| Formula | Symmetry | System | Functional | Remark | Result |
|---|---|---|---|---|---|
| BiSbSe₃ | - | two-dimensional structure, -1.2% equibiaxial in-plane strain | r2SCAN | doubtful | m_h* (harmonic average over directions) 1.388 mₑ |
| ordered InTe₀.₅Se₀.₅ | No. 8 | -2.4% uniaxial deformation along [100] | PBE+D3(BJ) | - | m_h* (harmonic average over directions) 0.123 mₑ; ΔE vs. the undeformed cell 2.789 meV atom⁻¹; longitudinal stress in uniaxial tension (+) or compression (−) -1.137 GPa |
| ordered GeCd₀.₅Zn₀.₅O₂ | No. 6 | - | LDA | doubtful | m_h* (harmonic average over directions) 1.453 mₑ |
| ordered Ge₁.₅Si₁.₅N₄ | No. 9 | (001) plane strained biaxially by +3% | GLLB-SC | doubtful | m_h* (harmonic average over directions) 1.296 mₑ |